{"compound": "cubic cesium sodium indium chloride", "space_group": "Fm-3m", "method": "HSE", "volume [Å³/atom]": 30.3}
{"compound": "scheelite lutetium orthoniobate", "space_group": "I4_1/a", "system": "+0.8% biaxial strain in the (001) plane", "method": "HSE", "theoretical smallest direct gap [eV]": 5.564, "energy relative to the unstrained cell [meV/atom]": 1.588, "mean in-plane stress, positive in tension [GPa]": 2.799}
{"compound": "YNiCu", "space_group": "Pmma", "system": "+1% biaxial strain in the (100) plane", "method": "SCAN+rVV10", "density of states within about 0.2 eV of the Fermi level [states/eV per atom]": 0.614}
{"compound": "monoclinic Co6Ru", "space_group": "C2/m", "method": "r²SCAN", "volume [Å³/atom]": 11.4}